Simulation summary

tetragonal CoCu5 (P4/mmm), +2.25% [001] uniaxial strain by PET-OMat-S (machine-learned potential) -> volume 12 Å³/atom